Simulation summary

In at the Si site with added H near the SiO<sub>2</sub>/Si(001) interface, interface structure 3, at a depth of 3.4 Å in the Si from interface 1; HSE06 hybrid DFT (remark: one site in one model; the passivant doesn't stay bonded at the defect; its rebonding leaves an atom further out short of a bond; its depth differs with its charge; this method missed its lab check); isotropic Si-29 hyperfine coupling of the atom with the most spin (charge state -1): -235.7 MHz
H_i close to the Si(111)–Si<sub>3</sub>N<sub>4</sub> boundary, distance to interface 2 = 1.3 Å, in a-Si<sub>3</sub>N<sub>4</sub>, CN(N) = 1 at q = +1, CN(N) = 1 at q = -1; HSE06 hybrid DFT (remark: one site in one model; its rebonding leaves an atom further out short of a bond; the H stays a proton, with its electrons on the stack's own atoms; this method missed its lab check); isotropic Si-29 hyperfine coupling of the atom with the most spin (charge state 0): -989.9 MHz
V_Si + 4 H near the HfO<sub>2</sub>/Si(001) interface, at a depth of 3.1 Å in Si, measured from interface 1 between its upper (001) face and HfO<sub>2</sub>; HSE06 hybrid DFT (remark: one site in one model; its depth differs with its charge; this method missed its lab check); isotropic Si-29 hyperfine coupling of the atom with the most spin (charge state +1): -271.6 MHz
Ge vacancy near the interface of HfO<sub>2</sub>/SiO<sub>2</sub> on Si<sub>0.75</sub>Ge<sub>0.25</sub>(001) strained in-plane to Si, distance into Si<sub>0.75</sub>Ge<sub>0.25</sub> from interface 4 of 4.5 Å, interface 4 being the lower (001) face of Si<sub>0.75</sub>Ge<sub>0.25</sub> against SiO<sub>2</sub>, neighbours 1 Ge + 3 Si; HSE06 hybrid DFT (remark: one site in one model; this method missed its lab check); isotropic Si-29 hyperfine coupling of the atom with the most spin (charge state -1): -558.3 MHz
V_O–NH complex near the Al<sub>2</sub>O<sub>3</sub>/Si(001) interface, 0.2 Å into the amorphous Al<sub>2</sub>O<sub>3</sub> from interface 1, the upper (001) face of silicon against Al<sub>2</sub>O<sub>3</sub>; HSE06 hybrid DFT (remark: one site in one model; the passivant doesn't stay bonded at the defect; its rebonding leaves an atom further out short of a bond; this method missed its lab check); isotropic Si-29 hyperfine coupling of the atom with the most spin (charge state -1): -378.8 MHz
O vacancy close to the SiO<sub>2</sub>/Al<sub>0.25</sub>Ga<sub>0.75</sub>N interface for the two polar orientations of Al<sub>0.25</sub>Ga<sub>0.75</sub>N, N-face (000-1) Al<sub>0.25</sub>Ga<sub>0.75</sub>N/a-SiO<sub>2</sub> interface 2, site 5.8 Å into the SiO<sub>2</sub>, bonded to 2 Si; HSE06 hybrid DFT (remark: one site in one model; this method missed its lab check); isotropic Si-29 hyperfine coupling of the atom with the most spin (charge state +1): -1397.1 MHz
vacant C site near the interface of SiO<sub>2</sub> on 4H-SiC(11-20), in 4H-SiC, 0.7 Å from interface 1, site coordinated by 4 Si; HSE06 hybrid DFT (remark: one site in one model; this method missed its lab check); isotropic Si-29 hyperfine coupling of the atom with the most spin (charge state +1): -704.6 MHz
Si vacancy near the SiO<sub>2</sub>/Si<sub>0.75</sub>Ge<sub>0.25</sub>(110) interface (Si<sub>0.75</sub>Ge<sub>0.25</sub> strained to Si), depth in Si<sub>0.75</sub>Ge<sub>0.25</sub> = 6.7 Å relative to interface 1, first-shell neighbours 2×Ge, 2×Si; HSE06 hybrid DFT (remark: one site in one model; this method missed its lab check); isotropic Si-29 hyperfine coupling of the atom with the most spin (charge state -3): -382.9 MHz